{"formula": "Ru2Ni2Cu2AlGa", "sg": "P4mm, No. 99", "xc": "PET-OMat-S (machine-learned potential)", "B_0 [GPa]": 179}